Calculated properties

According to DFT-r2SCAN, the neutral oxygen self-interstitial in BiLa2O5 [C2, No. 5] (32-site supercell, all Δμ = 0 relative to the elemental phases) (remark: doubtful: a reported test of magnetic order or of stability may not show what is said of it) has a defect formation energy of -1.1 eV.
According to DFT-PBEsol, a neutral Mo vacancy (site 1 of 5) in WMo14Al [P4/mmm] (32-atom cell, from the pure elements) has a defect formation energy of 4.1 eV.
According to OFR2, a neutral vacancy on the tantalum sublattice in Mg3N8Ta3Ti [R-3m, No. 166] (30-site supercell, all Δμ = 0 relative to the elemental phases) (remark: doubtful: it includes the strain energy of another functional's geometry) has a defect formation energy of 8.4 eV.
According to mBEEF, a neutral zinc-on-indium antisite (site 1 of 2) in In2O6SnZn [R3, No. 146] (40-site supercell, all Δμ = 0 relative to the elemental phases) (remark: doubtful: it includes the strain energy of another functional's geometry) has a defect formation energy of 2.6 eV.
According to DFT-HSE06, a neutral vacancy on the cerium sublattice (17-fold site) in B6Ce5Fe2 [R-3m, No. 166] (52-site supercell, all Δμ = 0 relative to the elemental phases) (remark: doubtful: it includes the strain energy of another functional's geometry) has a defect formation energy of 1.4 eV.
At the DFT-r2SCAN level, a neutral P vacancy in La6SiP2Se3 [C2/m] (36-atom cell, from the pure elements) shows a defect formation energy of 4.4 eV.
At the DFT-r2SCAN level, the neutral selenium self-interstitial in Cr5KSe8 [C2/m, No. 12] (28-site supercell, all Δμ = 0 relative to the elemental phases) shows a defect formation energy of 2.0 eV.
At the r2SCAN+D3(BJ)-ATM level, a neutral vacancy on the antimony sublattice (next to 2 Ca, 2 Hf and 6 Sb) in Ag2CaHfSb4 [P4mm, No. 99] (32-site supercell, all Δμ = 0 relative to the elemental phases) (remark: doubtful: it includes the strain energy of another functional's geometry) shows a defect formation energy of 0.3 eV.
At the DFT-HSE06 level, a neutral vacancy on the yttrium sublattice (10-fold site) in CSn2Y4 [I4/mmm, No. 139] (35-site supercell, all Δμ = 0 relative to the elemental phases) (remark: doubtful: it includes the strain energy of another functional's geometry) shows a defect formation energy of 4.1 eV.
According to PET-OMat-S (machine-learned potential), a neutral Cs vacancy in elpasolite Cs2NaLaCl6 [Fm-3m] (30-atom cell, from the pure elements) (remark: doubtful: the cell's symmetry or starting geometry may have kept it from a lower structure) has a defect formation energy of 4.6 eV.
At the BEEF-vdW level, a neutral Mg vacancy in Ca6MgGa [I4/mmm] (32-atom cell, from the pure elements) (remark: doubtful: it includes the strain energy of another functional's geometry) shows a defect formation energy of 0.4 eV.
According to DFT-PBEsol, a neutral vacancy on the molybdenum sublattice in Al4MoTi [I-4m2, No. 119] (48-site supercell, all Δμ = 0 relative to the elemental phases) (remark: doubtful: it relaxed to a cell whose proportions differ from the given one's by over 8%) has a defect formation energy of 0.4 eV.
At the MACE-MPA-0 (machine-learned potential) level, a neutral Y-on-Sc antisite (next to 12 Sc) in YSc4 [I4/mmm] (25-atom cell, Y-rich) shows a defect formation energy of 0.1 eV.
According to DFT-r2SCAN, a neutral Fe-on-Cu antisite in Sc8FeCu2 [C2/m] (33-atom cell, from the pure elements) has a defect formation energy of 1.3 eV.
At the DFT-r2SCAN level, a neutral vacancy on the lanthanum sublattice in Ga3LaRu2 [P6/mmm, No. 191] (36-site supercell, all Δμ = 0 relative to the elemental phases) shows a defect formation energy of 3.5 eV.
At the DFT-HSE06 level, a neutral aluminum-on-copper antisite in L21 AlCu2Sc (32-site supercell, all Δμ = 0 relative to the elemental phases) (remark: doubtful: it includes the strain energy of another functional's geometry) shows a defect formation energy of 0.3 eV.
At the SevenNet-l3i5+D3(BJ) (machine-learned potential) level, a neutral In vacancy (site 2 of 2) in Sc5In2GaN8 [Cm] (32-atom cell, from the pure elements) shows a defect formation energy of 3.4 eV.
At the MACE-MPA-0 (machine-learned potential) level, a neutral arsenic-on-rhodium antisite (4-fold site) in As3Rh6SbSr [P-6m2, No. 187] (33-site supercell, all Δμ = 0 relative to the elemental phases) shows a defect formation energy of 2.2 eV.
At the DFT-HSE06 level, a neutral tin-on-tellurium antisite (next to 1 Ag, 2 In and 3 Sn) in AgInSn2Te4 [P2/m, No. 10] (32-site supercell, all Δμ = 0 relative to the elemental phases) (remark: doubtful: it includes the strain energy of another functional's geometry) shows a defect formation energy of 1.0 eV.
According to DFT-PBEsol, a neutral vacancy on the platinum sublattice (7-fold site) in CaPdPt8Sr2 [C2/m, No. 12] (36-site supercell, all Δμ = 0 relative to the elemental phases) has a defect formation energy of 1.9 eV.
According to rev-vdW-DF2, a neutral vacancy on the lanthanum sublattice (site 3 of 5) in AlLa14Y [P4/mmm, No. 123] (32-site supercell, all Δμ = 0 relative to the elemental phases) (remark: doubtful: it includes the strain energy of another functional's geometry) has a defect formation energy of 1.5 eV.
According to DFT-r2SCAN, neutral argon at an interstitial site in BaBr2H2O7 [C2/c, No. 15] (24-site supercell, all Δμ = 0 relative to the elemental phases) has a defect formation energy of 1.0 eV.
According to DFT-r2SCAN, a neutral molybdenum-on-mercury antisite in HgMoO4 (mercuric molybdate) [C2/c, No. 15] (24-site supercell, all Δμ = 0 relative to the elemental phases) (remark: doubtful) has a defect formation energy of -0.7 eV.
According to AM05, a neutral Co-on-Nb antisite in NbCo2Cu [Fm-3m] (32-atom cell, from the pure elements) (remark: doubtful: it includes the strain energy of another functional's geometry) has a defect formation energy of 1.8 eV.
At the r2SCAN+SOC level, a neutral tellurium-on-thallium antisite (next to 12 Te and 2 Tl) in SnTe5Tl2 [Fmmm, No. 69] (32-site supercell, all Δμ = 0 relative to the elemental phases) (remark: doubtful: it includes the strain energy of another functional's geometry) shows a defect formation energy of 1.9 eV.
According to DFT-HSE06, the neutral hydrogen self-interstitial in AgHS [C2/m, No. 12] (24-site supercell, all Δμ = 0 relative to the elemental phases) (remark: doubtful: it includes the strain energy of another functional's geometry) has a defect formation energy of 2.1 eV.
According to MS-B86bl, a neutral Ti-on-Mo antisite (site 3 of 3) in TiMo3Ge7Si [Pm] (24-atom cell, from the pure elements) (remark: doubtful: it includes the strain energy of another functional's geometry) has a defect formation energy of -0.2 eV.
According to DFT-r2SCAN, a neutral germanium-on-iridium antisite (site 2 of 3) in Ca2Ge3Ir4Zn [P-4m2, No. 115] (30-site supercell, all Δμ = 0 relative to the elemental phases) has a defect formation energy of 2.2 eV.
At the DFT-PBEsol level, a neutral H interstitial in KNiIrCl6 [P312] (27-atom cell, from the pure elements) shows a defect formation energy of 0.5 eV.
According to r2SCAN+SOC, a neutral vacancy on the arsenic sublattice (next to 1 Al and 3 Ga) in Al3As7Ga4 [R3, No. 146] (42-site supercell, all Δμ = 0 relative to the elemental phases) (remark: doubtful: it includes the strain energy of another functional's geometry) has a defect formation energy of 4.0 eV.
At the r2SCAN+rVV10 level, a neutral strontium-on-potassium antisite in K2S4SrZn2 [C2/m, No. 12] (27-site supercell, all Δμ = 0 relative to the elemental phases) shows a defect formation energy of 0.4 eV.
According to DFT (LDA), neutral copper at an interstitial site in B6Co4O13 [I-43m, No. 217] (46-site supercell, all Δμ = 0 relative to the elemental phases) (remark: not the ground state; doubtful: it includes the strain energy of another functional's geometry) has a defect formation energy of 1.3 eV.